Computed values

Compound	Symmetry	Case	Functional	Remark	Result
TaLa₂KO₆	R3	molybdenum at the tantalum position (Mo(Ta)), 1 in 4	DFT-r2SCAN	-	net spin moment of the cell 1 μB; largest spin moment on one atom 0.567 μB
CuAg₃F₈	R3̄m	neutral antisite copper on the silver sublattice (Cu(Ag)), 24-atom cell	DFT-PBEsol	-	net spin moment of the cell 0.000 μB; largest spin moment on one atom 0.621 μB
tungsten(IV) chloride	C2/m	neutral chlorine interstitial (Clᵢ), 40-atom cell	MS-B86bl	-	net spin moment of the cell 1 μB; largest spin moment on one atom 0.307 μB
Hf3Sn2S2Se8	P-3m1	Ga substituting for Sn, 1 in 6	rVV10	doubtful	net spin moment of the cell 0.164 μB; largest spin moment on one atom 0.040 μB
AlPS₃Se	P1	cobalt at the aluminum position (Co(Al)), 1 in 6	OFR2	-	net spin moment of the cell 4 μB; largest spin moment on one atom 2.307 μB
ZnAt2	I-42d	neutral At-on-Zn antisite, 30-atom cell	DFT-PBEsol	-	net spin moment of the cell 3 μB; largest spin moment on one atom 0.851 μB
LiScTi2O6	R3	neutral Li vacancy, 40-atom cell	r2SCAN+D3(BJ)	-	net spin moment of the cell 1 μB; largest spin moment on one atom 0.150 μB
Na₂K₃I₅	Immm	sulfur at the iodine position (S(I)) (next to 4 K and 2 Na), 1 in 15	DFT-r2SCAN	-	net spin moment of the cell 1 μB